Simulation summary

Compound, Case, Functional, ²⁷Al nuclear quadrupole coupling constant (NQCC) [MHz], Asymmetry parameter η, Voronoi atomic spin population ρ [electrons], s-orbital spin population in the atom's PAW sphere [electrons], p-orbital spin population in the atom's PAW sphere [electrons], d-orbital spin population in the atom's PAW sphere [electrons]
corundum (aluminium oxide), "C_O–H_i complex, charge 0, spin 1/2, about C1 symmetry, nucleus: Al with 5 O at 1.83 to 2.04 Å and 1 C at 2.08 Å, 2.08 Å from the atom with the most spin", HSE06, -4.65, 0.57, 0.054, 0.009, 0.020, 0.012